{"compound": "gaseous Ti(NMe2)3(Me-amd)", "system": "Me-amd: N,N'-dimethylacetamidinato", "method": "PBE0-D3(BJ)", "shortest Ti-N distance (centre to ligand) [Å]": 1.887, "longest Ti-N distance (centre to ligand) [Å]": 2.217, "intrinsic atomic orbital charge on the central Ti [e]": 1.34, "Bader charge on the central Ti [e]": 2.15}
{"compound": "3C-SiC", "space_group": "F-43m", "system": "O on C's site, 3C polytype, charge +1, spin 1/2, about Td symmetry, nucleus: Si with 3 C at 1.84 Å and 1 O at 2.02 Å, with the most spin, mean of 4 alike", "method": "DD-PBE0 on HSE06 geometries", "remark": "the cell is far too small for this state; the isotropic part lacks core polarization", "isotropic ²⁹Si hyperfine coupling a [MHz]": -8.46, "axial ²⁹Si hyperfine coupling b (A∥ = a + 2b) [MHz]": -5.26}
{"compound": "amorphous multicomponent oxide with In, Ga and Zn cations in a mole ratio of 2:1:1", "system": "In atom (bonded to 5 O; 3.41 Å from the defect) at interstitial H (charge -1; as a hydroxyl; nearest metals Ga at 2.4 Å, Zn at 2.5 Å, In at 2.6 Å, Zn at 2.7 Å and Ga at 3.1 Å)", "method": "DFT (r2SCAN)", "remark": "such values missed their lab check, which had only other elements; a learned potential made the glass; metals trap two of the electrons, and in HSE06 such forms are almost never as stable as charge +1; includes a lasting rearrangement of the glass", "quadrupole coupling C_Q of ¹¹⁵In [MHz]": -174, "field-gradient asymmetry η": 0.74}
{"compound": "the gas-phase dissociative ionization e⁻ + IrMe(CO)3 → Ir(CO)3⁺ + CH3 + 2 e⁻", "method": "B2GP-PLYP-D3(BJ)//ωB97X-D3(BJ)", "remark": "not checked against measurements", "thermochemical threshold energy at 0 K [eV]": 10.58}
{"compound": "rupture of the Si–N bond of Si(NHSiH₃)₂(OH)-NHSiH₃ (a model cluster for silicon nitride) by a water molecule with the aid of the F⁻ anion in aqueous solution", "system": "associative pathway, 3 additional explicit waters, etchant concentration 1 mol/L", "method": "r2SCAN-D4/SMD//B3LYP-D4", "remark": "this method missed its lab check", "Gibbs energy of the reactant complex relative to the separated reactants (25 °C) [kJ/mol]": 8.9, "Gibbs energy of the first transition state relative to the separated reactants (Si-O forms and H transfer, 25 °C) [kJ/mol]": 86.2, "Gibbs energy of the first intermediate relative to the separated reactants (adduct, 25 °C) [kJ/mol]": 67.3, "Gibbs energy of the second transition state relative to the separated reactants (2 H transfers, 25 °C) [kJ/mol]": 73.1, "Gibbs energy of the second intermediate relative to the separated reactants (adduct, 25 °C) [kJ/mol]": 38.7, "Gibbs energy of the third transition state relative to the separated reactants (Si-N breaks, 25 °C) [kJ/mol]": 38.9}
{"compound": "hydrogen-covered 2×1 silicon (001) surface", "system": "band of the Ge-H stretch of GeH2 bonded to two Si (the higher in wavenumber of 2 such; one mode per cell) at the reacting site before the step H* + H* → H2(g) (with both atoms from the first of two neighbouring top atoms that aren't dimerised (SiH-H and GeH-H); each site atom also has an outer H), cell area 2.4 nm²", "method": "rev-vdW-DF2", "harmonic wavenumber [cm-1]": 2038}
{"compound": "amorphous multicomponent oxide with In, Ga and Zn cations in a mole ratio of 1:1:2", "system": "O atom (bonded to 2 In and 2 Zn at 1.93 to 2.45 Å), defect-free, melt-quenched sample 6", "method": "r2SCAN with semicore states", "remark": "such values missed their lab check; a learned potential made the glass", "quadrupole coupling C_Q of ¹⁷O [MHz]": -3.44}
{"compound": "gaseous ZrCp", "system": "name: (cyclopentadienyl)zirconium", "method": "ωB97M-V//ωB97X-D3(BJ)", "remark": "a ground state's spin is unsure; spin-contaminated", "change in the anion's energy on relaxing from the neutral's geometry [eV]": -0.03}